1. monoclinic InGaZnO4 in P2/m, S_O center, Ga and Zn ordered in rows, charge +3, spin 1/2, on the O site with 3 In and 1 Zn at a mean 2.12 Å, about C1 symmetry, nucleus: Zn with 3 O at 1.85 to 1.99 Å and 1 S at 2.37 Å, 2.37 Å from the atom with the most spin: r2SCAN on HSE06 geometries (remark: this charge is never the stable one; the isotropic part lacks core polarization) isotropic hyperfine coupling constant of ⁶⁷Zn -5.41 MHz, ⁶⁷Zn anisotropic hyperfine constant b (A∥ = a + 2b) 3.36 MHz
2. clean α-Al2O3(0001) slab, surface Al atom (bonded to 3 O, and to Cl of the adsorbate; 0.3 Å above the adsorbate-free surface's top heavy atom) beside reacted SiCl4 (split into Cl3Si (on Al and O) and Cl (on Al)), coverage 0.73 per nm²: r2SCAN on r2SCAN+rVV10 geometries (remark: other products may be lower) Bader atomic charge q(Al) in the electronic ground state 2.46 e, Bader charge on core-ionised Al, counting the hole's positive charge 2.88 e
3. SiHCl2(a) → SiCl2(a) + H(a) on the Si-terminated (111) face of CoSi2: optB88-vdW//rev-vdW-DF2 (remark: not checked against measurements) reaction energy E_rxn, non-interacting separate adsorbates -0.09 eV
4. NH3 on the Ni/Si-terminated NiSi(010) surface (b < a < c setting): rev-vdW-DF2 (remark: this method missed its lab check) adsorption energy E_ads (negative = bound) -1.11 eV
5. Si4O5N2-covered Si(001), Si atom (bonded to 1 O at 1.61 Å, 1 N at 2.02 Å and 2 Si at 2.39 to 2.54 Å; 3.9 Å from the defect's centre; 0.5 Å into the amorphous Si4O5N2 from the interface) at a Si vacancy (charge 0; 1.8 Å into the Si from the interface) in a stack: PBEsol ΔSCF on HSE06 geometries (remark: atoms' shifts narrowly missed their lab check; one small model of the interface; atoms move off their sites; the frozen core made Si's shifts 12% too large in test molecules) Si 2p CLS vs. the same atom with the defect absent 0.48 eV, Si 2p core-level shift in the initial-state approximation, with respect to the same atom in the absence of the defect 0.70 eV, final-state component of the Si 2p CLS vs. the same atom in the defect-free cell -0.22 eV
6. amorphous In-Ga-Zn oxide (In:Ga:Zn = 2:1:1), O atom (bonded to 2 Ga and 1 Zn; 3.49 Å from the defect) at an O vacancy (charge +2; the missing O was bonded to 2 In and 2 Ga; nearest metals In at 2.2 Å, In at 2.5 Å, Ga at 2.5 Å, Ga at 2.6 Å and In at 3.0 Å): HSE06 on r2SCAN geometries (remark: such values missed their lab check; a learned potential made the glass; includes a lasting rearrangement of the glass) ¹⁷O quadrupolar coupling constant C_Q 4.09 MHz
7. an extra In atom in organosilicate glass (SiCOH) with one methyl group to three Si, charge +2, Fermi level at mid-gap, mean over cells' lowest sites: PBEsol on r2SCAN geometries (remark: not checked against measurements; the glass is a bond-switching model) insertion energy relative to bulk In 4.38 eV, formation energy with μ_In set to the energy of an isolated In atom 1.66 eV
8. gaseous Mo(CO)2(NO)⁺, singlet, cation of: dicarbonyl(nitrosyl)molybdenum: ωB97X-D3(BJ) center-to-ligand Mo-C separation 1.988 Å, r(Mo-N) 1.762 Å, angle subtended at Mo by two C atoms 88 degrees, C–Mo–N angle 88 degrees
9. antipolar o-HfO2 (100) film (Pbca, freestanding, 6 cation layers thick), indexed on a 10.0 × 5.2 × 5.0 Å cell, at -3% biaxial strain, bare: r2SCAN+rVV10 (remark: not checked against measurements; it may have no barrier to the lower form; only metastable) interlayer spacing between cation layers 1 and 2 (numbered from the surface, averaged over both faces) 2.637 Å, interlayer spacing between cation layers 2 and 3 (numbered from the surface, averaged over both faces) 2.732 Å, interlayer spacing between cation layers 3 and 4 (numbered from the surface, averaged over both faces) 2.384 Å
10. SiBr3CH3(a) → SiBr2CH3(a) + Br(a) step on the C49-TiSi2(021) slab terminated by Si (bulk cell with a < c < b): rev-vdW-DF2 (remark: not checked against measurements) reaction energy E_rxn, non-interacting separate adsorbates -1.26 eV
11. restructured bare (010) surface of β-Ga2O3 following adsorption of 7.3 hydrogen atoms per square nanometer, reaction 1/2 H2(g) → H(surface), 1.37 nm² cell: RPBE//r2SCAN+rVV10 (remark: not checked against measurements; a rebuilt layer, which a real surface needn't reach) ΔE_r averaged over coverage from 0 to this value -0.34 eV, mean energy change of the reaction on going from 2.9 nm⁻² to this coverage -0.28 eV
12. the gas-phase dissociative electron attachment e⁻ + IrCl → Ir + Cl⁻: r2SCAN-D4//ωB97X-D3(BJ) (remark: not checked against measurements) thermochemical threshold at 0 K 0.14 eV
13. Hf2Rh in Fd-3m, r2SCAN structure: PBEsol + Boltzmann transport with a constant mean free path (remark: not checked against measurements) orbital contribution to the transverse MR ratio (3-axis avg., B·λ = 100 T·nm) 3.0 %, orbital contribution to the transverse MR ratio (3-axis avg., B·λ = 1000 T·nm) 52 %, orbital contribution to the longitudinal magnetoresistance at Bλ = 100 T nm, averaged over x, y and z 0.89 %, orbital contribution to the longitudinal magnetoresistance at Bλ = 1000 T nm, averaged over x, y and z 11 %
14. hydroxylated α-cristobalite SiO2(101) with 4.9 single silanols per nm², reaction O-BCl2* + NH3 → O-BCl(NH2)* + HCl (co-reactant's ligand exchange; following O-H* + BCl3 → O-BCl2* + HCl; the grafted B is bonded to one O of the surface), 1.63 nm² cell: r2SCAN+rVV10 ΔZPE‡ (transition state minus adsorbed state) -0.07 eV, ZPE correction to the apparent activation barrier, measured from the separated reactants 0.11 eV, ZPE correction to the adsorption energy of the unreacted adsorbed state 0.19 eV
15. aqueous cleavage of the Si-C bond of SiF-CH2 at a corner of the cage Si4(CH2)6, whose other corners bear H (a cluster model of SiC) by F⁻, 3 further explicit waters, etchant at 1 mol/L, associative path: ωB97M-V/C-PCM//B3LYP-D4 (remark: this method missed its lab check; the change with temperature is unreliable) log10 of the reaction rate per bond in 1/s from the Eyring equation at 80 °C with 1 M etchant -12.1
16. gas-phase reaction SnCl3I → SnCl3 + I: a collision-limit estimate on ωB97M(2)//PBE0-D3(BJ) (remark: not checked against measurements) upper-limit estimate of log10(k_∞ / s⁻¹) at T = 200 °C -9.9, upper-limit estimate of log10(k_∞ / s⁻¹) at T = 300 °C -5.2, upper-limit estimate of log10(k_∞ / s⁻¹) at T = 400 °C -2.0